{"compound": "CaYAuIn", "space_group": "P4mm", "method": "DFT-r2SCAN", "electronic density of states at the Fermi level N(EF) [per eV per atom]": 0.53}